bare Ru(0001) versus amorphous SiO2 with 4.1 F per nm², initial uptake of tricarbonyl(trimethylenemethane)ruthenium after the inhibitor aniline (100 Pa; a layer with a one-molecule gap in each cell wherever it stays), precursor pressure at the surface 10 Pa; transition-state theory on optB88-vdW//r2SCAN+rVV10 (no better than guessing on published processes) (remark: r2SCAN+rVV10 missed its lab check on sticking probabilities; first steps on ideal surfaces, not a film's selectivity; one patch of a glass that a learned potential made; the slab has a lower form; this approach missed its lab check on selectivity; uptake on Ru(0001) may be too high; uptake on fluorinated SiO2 may be too low); log10 of the uptake rate on Ru(0001) over that on fluorinated SiO2 (150 °C): 19.2; log10 of the uptake rate on Ru(0001) over that on fluorinated SiO2 (250 °C): 16.2; log10 of the uptake rate on Ru(0001) over that on fluorinated SiO2 (350 °C): 14.2